First-principles data

Formula  Symmetry  System  Method  Remark  Result
SnSi₂  P3m1, #156  lattice fixed to that of GeSi₂  r2SCAN  -  electronic density of states near the Fermi level (within about 0.4 eV) 0.082 states/eV per atom
HfRe₂  P6₃/mmc, #194  (0001) in-plane biaxial strain of +1.5%, no out-of-plane cell relaxation  r2SCAN  -  electronic density of states near the Fermi level (within about 0.4 eV) 0.805 states/eV per atom; strain energy 14.51 meV atom⁻¹; average in-plane stress (tensile positive) 8.796 GPa
TiNi₁₅Al₄  P4/mmm, #123  (110) in-plane biaxial strain of +1.5%, no out-of-plane cell relaxation  PBEsol  doubtful  electronic density of states near the Fermi level (within about 0.4 eV) 0.816 states/eV per atom
Ti2GaAl  Pmm2  -1.5% uniaxial strain along [100]  WC  -  electronic density of states near the Fermi level (within about 0.4 eV) 0.770 states/eV per atom